Calculated properties

compound & space group & functional & result \\
\hline
CaBi2O6 & P-31m & Boltzmann equation in r2SCAN & share of the lattice thermal conductivity that is tunnelling between modes at 300 K by the Boltzmann equation in r2SCAN 3.03 %; ratio of the best direction's lattice thermal conductivity to the worst's at 300 K by the Boltzmann equation in r2SCAN 2.20; lattice thermal conductivity in r2SCAN at 300 K in the worst direction 3.70 W/(m K); mean width of the phonons, as a share of their frequency, at 300 K by the Boltzmann equation in r2SCAN 1.51 %; mean lattice thermal conductivity at 300 K by the Boltzmann equation in r2SCAN 6.74 W/(m K) \\
ZnSi2PN5 & P21 & Boltzmann equation in r2SCAN & share of the lattice thermal conductivity that is tunnelling between modes at 300 K by the Boltzmann equation in r2SCAN 0.94 %; ratio of the best direction's lattice thermal conductivity to the worst's at 300 K by the Boltzmann equation in r2SCAN 1.88; lattice thermal conductivity in its worst direction at 300 K by the Boltzmann equation in r2SCAN 22.50 W/(m K); mean width of the phonons, as a share of their frequency, at 300 K by the Boltzmann equation in r2SCAN 0.53 %; mean lattice thermal conductivity at 300 K by the Boltzmann equation in r2SCAN 34.56 W/(m K); mean lattice thermal conductivity in r2SCAN at 300 K in grains of 20 nm 4 W/(m K) \\
beta-silver gallium oxide & - & Boltzmann equation in r2SCAN & share of the lattice thermal conductivity that is tunnelling between modes at 300 K by the Boltzmann equation in r2SCAN 37.54 %; ratio of the best direction's lattice thermal conductivity to the worst's at 300 K by the Boltzmann equation in r2SCAN 1.38; lattice thermal conductivity in its worst direction at 300 K by the Boltzmann equation in r2SCAN 0.75 W/(m K); mean width of the phonons, as a share of their frequency, at 300 K by the Boltzmann equation in r2SCAN 6.76 %; mean lattice thermal conductivity at 300 K by the Boltzmann equation in r2SCAN 0.89 W/(m K) \\
InAlO3 & R3c, #161 & Boltzmann equation in r2SCAN & share of the lattice thermal conductivity that is tunnelling between modes at 300 K by the Boltzmann equation in r2SCAN 2.94 %; ratio of the best direction's lattice thermal conductivity to the worst's at 300 K by the Boltzmann equation in r2SCAN 1.06; lattice thermal conductivity in r2SCAN at 300 K in the worst direction 12.3 W/(m K); mean width of the phonons, as a share of their frequency, at 300 K by the Boltzmann equation in r2SCAN 1.58 %; mean lattice thermal conductivity at 300 K by the Boltzmann equation in r2SCAN 12.57 W/(m K) \\
Si8BC8P & P3m1, #156 & Boltzmann equation in r2SCAN+rVV10 & share of the lattice thermal conductivity that is tunnelling between modes at 300 K by the Boltzmann equation in r2SCAN 0.14 %; ratio of the best direction's lattice thermal conductivity to the worst's at 300 K by the Boltzmann equation in r2SCAN 1.55; lattice thermal conductivity in its worst direction at 300 K by the Boltzmann equation in r2SCAN 243.50 W/(m K); mean width of the phonons, as a share of their frequency, at 300 K by the Boltzmann equation in r2SCAN 0.14 %; mean lattice thermal conductivity at 300 K by the Boltzmann equation in r2SCAN 332.89 W/(m K); mean lattice thermal conductivity in r2SCAN with dispersion forces at 300 K in grains of 20 nm 27.9 W/(m K) \\
PdGe2O6 & Pnnm, #58 & Boltzmann equation in r2SCAN & share of the lattice thermal conductivity that is tunnelling between modes at 300 K by the Boltzmann equation in r2SCAN 2.71 %; ratio of the best direction's lattice thermal conductivity to the worst's at 300 K by the Boltzmann equation in r2SCAN 2.40; lattice thermal conductivity in its worst direction at 300 K by the Boltzmann equation in r2SCAN 13.31 W/(m K); mean width of the phonons, as a share of their frequency, at 300 K by the Boltzmann equation in r2SCAN 1.08 %; mean lattice thermal conductivity at 300 K by the Boltzmann equation in r2SCAN 20.17 W/(m K); mean lattice thermal conductivity in r2SCAN at 300 K in grains of 20 nm 7.6 W/(m K) \\
ScSbO4 & P2_1/c, #14 & Boltzmann equation in r2SCAN & share of the lattice thermal conductivity that is tunnelling between modes at 300 K by the Boltzmann equation in r2SCAN 1.51 %; ratio of the best direction's lattice thermal conductivity to the worst's at 300 K by the Boltzmann equation in r2SCAN 1.20; lattice thermal conductivity in its worst direction at 300 K by the Boltzmann equation in r2SCAN 20.43 W/(m K); mean width of the phonons, as a share of their frequency, at 300 K by the Boltzmann equation in r2SCAN 1.06 %; mean lattice thermal conductivity in r2SCAN at 300 K 21.8 W/(m K) \\
Ba2AuP & Cmcm & Boltzmann equation in r2SCAN+rVV10 & share of the lattice thermal conductivity that is tunnelling between modes at 300 K by the Boltzmann equation in r2SCAN 4.86 %; mean width of the phonons, as a share of their frequency, at 300 K by the Boltzmann equation in r2SCAN 2.47 % \\
stillwellite-type LaSiBO5 & P3_1, #144 & Boltzmann equation in r2SCAN & share of the lattice thermal conductivity that is tunnelling between modes at 300 K by the Boltzmann equation in r2SCAN 9.87 %; ratio of the best direction's lattice thermal conductivity to the worst's at 300 K by the Boltzmann equation in r2SCAN 1.72; lattice thermal conductivity in its worst direction at 300 K by the Boltzmann equation in r2SCAN 3.07 W/(m K); mean width of the phonons, as a share of their frequency, at 300 K by the Boltzmann equation in r2SCAN 1.63 %; mean lattice thermal conductivity at 300 K by the Boltzmann equation in r2SCAN 3.82 W/(m K) \\
BaPbHf2(BO3)4 & P-1, #2 & Boltzmann equation in r2SCAN & share of the lattice thermal conductivity that is tunnelling between modes at 300 K by the Boltzmann equation in r2SCAN 31.13 %; ratio of the best direction's lattice thermal conductivity to the worst's at 300 K by the Boltzmann equation in r2SCAN 2.03; lattice thermal conductivity in its worst direction at 300 K by the Boltzmann equation in r2SCAN 0.88 W/(m K); mean width of the phonons, as a share of their frequency, in r2SCAN at 300 K 4.7 %; mean lattice thermal conductivity at 300 K by the Boltzmann equation in r2SCAN 1.38 W/(m K) \\
AcCdPO & R-3m & Boltzmann equation in r2SCAN & share of the lattice thermal conductivity that is tunnelling between modes at 300 K by the Boltzmann equation in r2SCAN 2.43 %; ratio of the lattice thermal conductivity in r2SCAN at 300 K in the best direction to that in the worst 1.6; lattice thermal conductivity in r2SCAN at 300 K in the worst direction 3.92 W/(m K); mean width of the phonons, as a share of their frequency, in r2SCAN at 300 K 1.7 %; mean lattice thermal conductivity at 300 K by the Boltzmann equation in r2SCAN 5.54 W/(m K) \\
CoBO3 & Ama2, #40 & Boltzmann equation in r2SCAN & share of the lattice thermal conductivity that is tunnelling between modes at 300 K by the Boltzmann equation in r2SCAN 0.86 %; mean width of the phonons, as a share of their frequency, at 300 K by the Boltzmann equation in r2SCAN 0.68 % \\
scandium carbodiimide & R-3c, #167 & Boltzmann equation in r2SCAN & share of the lattice thermal conductivity that is tunnelling between modes at 300 K by the Boltzmann equation in r2SCAN 9.68 %; ratio of the best direction's lattice thermal conductivity to the worst's at 300 K by the Boltzmann equation in r2SCAN 1.64; lattice thermal conductivity in its worst direction at 300 K by the Boltzmann equation in r2SCAN 4.06 W/(m K); mean width of the phonons, as a share of their frequency, at 300 K by the Boltzmann equation in r2SCAN 2.22 %; mean lattice thermal conductivity in r2SCAN at 300 K 4.9 W/(m K) \\
rhombohedral Al4C3 & R-3m & Boltzmann equation in r2SCAN & share of the lattice thermal conductivity that is tunnelling between modes at 300 K by the Boltzmann equation in r2SCAN 1.19 %; ratio of the best direction's lattice thermal conductivity to the worst's at 300 K by the Boltzmann equation in r2SCAN 1.01; lattice thermal conductivity in its worst direction at 300 K by the Boltzmann equation in r2SCAN 28.27 W/(m K); mean width of the phonons, as a share of their frequency, at 300 K by the Boltzmann equation in r2SCAN 1.21 %; mean lattice thermal conductivity in r2SCAN at 300 K 28.46 W/(m K) \\
K2LiVO4 & C2/m & Boltzmann equation in r2SCAN & share of the lattice thermal conductivity that is tunnelling between modes at 300 K by the Boltzmann equation in r2SCAN 33.00 %; ratio of the best direction's lattice thermal conductivity to the worst's at 300 K by the Boltzmann equation in r2SCAN 1.24; lattice thermal conductivity in its worst direction at 300 K by the Boltzmann equation in r2SCAN 1.07 W/(m K); mean width of the phonons, as a share of their frequency, at 300 K by the Boltzmann equation in r2SCAN 5.50 %; mean lattice thermal conductivity in r2SCAN at 300 K 1.16 W/(m K) \\
InGa2Se4 & Cc & Boltzmann equation in r2SCAN+rVV10 & share of the lattice thermal conductivity that is tunnelling between modes at 300 K by the Boltzmann equation in r2SCAN 11.00 %; ratio of the best direction's lattice thermal conductivity to the worst's at 300 K by the Boltzmann equation in r2SCAN 1.21; lattice thermal conductivity in its worst direction at 300 K by the Boltzmann equation in r2SCAN 1.04 W/(m K); mean width of the phonons, as a share of their frequency, at 300 K by the Boltzmann equation in r2SCAN 1.70 %; mean lattice thermal conductivity in r2SCAN with dispersion forces at 300 K 1.18 W/(m K) \\